Calculated properties

| crystal | case | functional | remark | result |
|---|---|---|---|---|
| MoF6 on the clean bixbyite Y2O3(111) surface | coverage 0.52 per nm², reacted: split into MoF5 (on O and Y) and F (on Y), 1 Mo-F bond opened | HSE06-D3//r²SCAN+rVV10 | not checked against measurements; other products may be lower | reactive adsorption energy from the gas (negative if exothermic) -3.81 eV |
| cubic boron nitride | substitutional magnesium on the boron site complexed with substitutional silicon on the boron site, charge +1, spin 1/2, about Cs symmetry, nucleus: Si with 4 N at 1.65 to 1.69 Å, part of the defect, 4.29 Å from the atom with the most spin | DD-PBE0 on HSE06 geometries | the isotropic part lacks core polarization | isotropic ²⁹Si hyperfine coupling a 1.21 MHz; axial ²⁹Si hyperfine coupling b (A∥ = a + 2b) -0.43 MHz |
| bare rutile TiO2(110) | ordered monolayer of the thiol C11H25NS (R-SH → RS* + H*, R = 11-aminoundecyl, H* on a surface anion), 5.23 molecules per nm², 2 per cell | rev-vdW-DF2 | this kind of calculation missed its lab check; sensitive to the slab's thickness; such changes were mostly too negative; not every molecule is bonded to the surface; protons moved, so the layer isn't quite the equation's product | change in work function on coating (the step in the vacuum level, with no band bending) -0.37 eV |
| TS of the silylation TaI5(g) + SiHCl3(g) → Ta(SiCl3)I4(g) + HI(g) | singlet reaction channel | ωB97X-D3(BJ) | - | H-I distance (forming bond) 1.69 Å; H-I Mayer bond order (forming bond) 0.68 |
| In-Ga-O in the amorphous phase (In:Ga at. ratio 1:5) | Ga atom (bonded to 4 O; 3.26 Å from the defect) at an O vacancy holding one H (charge -1; as H on metal; the missing O was bonded to 1 In and 2 Ga; nearest metals In at 1.8 Å, Ga at 2.0 Å, Ga at 2.2 Å, Ga at 3.3 Å and Ga at 3.5 Å) | HSE06 on r²SCAN geometries | such values missed their lab check; a learned potential made the glass; metals trap two of the electrons, and in HSE06 such forms are almost never as stable as charge +1 | quadrupole coupling C_Q of ⁷¹Ga -20.6 MHz |
| one Se atom on free-standing monolayer 1H-MoS2 with O in place of one S of the upper face | - | r²SCAN+rVV10 | barely checked against measurements | binding energy (at its deepest site, against the free atom, positive if bound) 1.49 eV; energy relative to an adatom on the pristine sheet (at its deepest site) 0.01 eV |
| wurtzite ZnO with 8.33% Cd on the cation sublattice | (0001)-oriented film at 0% epitaxial strain, biaxial, one Zn44Cd4O48 special quasirandom structure, uniform switching through the hexagonal layered (h-BN-type) phase | PBEsol | not checked against measurements | switching barrier 241.4 meV per formula unit; energy of the reversed state relative to the start, with the dopants left in place 0.0 meV per formula unit; spontaneous polarization (half the charge switched along c) 83.6 μC/cm² |
| bare Al(111) | C atom (in C5O5W; bonded to O and W; one of 5 alike) of the adsorbed product of the step W(CO)6 → W(CO)5* + CO*, coverage 0.91 per nm² | RPBE ΔSCF on r²SCAN+rVV10 geometries | its lab check passed, but had no case like this; the product may have lower forms | core-level C 1s binding energy (from the Fermi level, calibrated to one measured line) 286.05 eV |
| a-In–Ga–Zn–O with cation ratio In:Ga:Zn = 1:4:1 | In atom (bonded to 5 O; 3.84 Å from the defect) at an O vacancy (charge 0; the missing O was bonded to 3 Ga; nearest metals Ga at 1.4 Å, Ga at 1.7 Å, Ga at 2.4 Å, Ga at 3.5 Å and In at 3.6 Å) | LAK on r²SCAN geometries | such values missed their lab check, which had only other elements; a learned potential made the glass | quadrupole coupling C_Q of ¹¹⁵In -277 MHz |
| 4H-silicon carbide | substitutional phosphorus on the silicon site complexed with substitutional vanadium on the silicon site, minimum-energy configuration at every charge state | HSE06 | not checked against measurements | transition level above the valence band top at a hydrostatic volume change of -1.5% (+1/0) 1.564 eV; transition level above the valence band top at a hydrostatic volume change of +1.5% (+1/0) 1.466 eV; transition level above the valence band top at -2% biaxial strain in the (001) plane (+1/0) 1.560 eV; transition level above the valence band top at +2% biaxial strain in the (001) plane (+1/0) 1.302 eV; transition level above the valence band top at -1% strain under uniaxial stress along [100] in the most favourable orientation (+1/0) 1.474 eV; transition level above the valence band top at +1% strain under uniaxial stress along [100] in the most favourable orientation (+1/0) 1.461 eV |
| Ti(OiPr)4 adsorbed on bare Pt(111) | molecular adsorption, coverage 0.60 nm⁻² | vdW-DF2 | - | shortest bond from adsorbate Ti to surface Pt 2.96 Å |
| pristine α-Al2O3(0001) | C atom (bonded to 2 H, and to O and Al of the surface) of intact adsorbed CH2, 0.73 nm⁻² coverage | PBEsol ΔSCF on r²SCAN+rVV10 geometries | not checked against measurements | core-level C 1s binding-energy shift (relative to C bonded to 4 H in gaseous CH4) -1.03 eV |